According to r²SCAN, a freestanding 2.97 nm (111) film of tantalum carbide in Fm-3m (23 atomic layers, both faces Ta-terminated) (remark: not checked against measurements) has an excess energy over the bulk crystal (0 K, surplus atoms referred to Ta metal) of 0.093 eV/atom and an excess energy per nominal surface area (0 K, surplus atoms referred to Ta metal) of 1.99 J/m².
At the PBEsol on rescaled r2SCAN geometries level, a free-standing 0.82 nm diameter [001] nanowire of HfSi2 in Cmcm (12 atoms per repeat, as Hf4Si8) (remark: not checked against measurements) shows an excess energy over the bulk crystal (0 K) of 1.087 eV/atom and an excess energy per nominal surface area (0 K) of 2.25 J/m².
At the r²SCAN level, a freestanding 1.65 nm (101) film of diplatinum silicide in I4/mmm (15 atomic layers, both faces Pt-terminated and cut 0.82 Å above the next Si layer) (remark: not checked against measurements) shows an excess energy over the bulk crystal (0 K) of 0.165 eV/atom and an excess energy per nominal surface area (0 K) of 1.41 J/m².
According to RPBE on rescaled r2SCAN geometries, a freestanding 1.8 nm (10-10) film of Ni2Al3 in P-3m1 (16 atomic layers, both faces Al-terminated) (remark: not checked against measurements) has an excess energy over the bulk crystal (0 K, surplus atoms referred to Al metal) of 0.130 eV/atom and an excess energy per nominal surface area (0 K, surplus atoms referred to Al metal) of 1.35 J/m².
According to RPBE on rescaled r2SCAN geometries, a free-standing 1.08 nm thick (001) film of Al3Zr in I4/mmm (D023 structure, 7 atomic layers, both faces Al-terminated and cut 2.14 Å above the next Al/Zr layer) (remark: not checked against measurements) has an excess energy over the bulk crystal (0 K, surplus atoms referred to Al metal) of 0.243 eV/atom and an excess energy per nominal surface area (0 K, surplus atoms referred to Al metal) of 1.19 J/m².
According to RPBE on rescaled r2SCAN geometries, a freestanding 2.32 nm (0001) film of titanium in P6_3/mmc (10 atomic layers) (remark: not checked against measurements) has an excess energy over the bulk crystal (0 K) of 0.171 eV/atom and an excess energy per nominal surface area (0 K) of 1.79 J/m².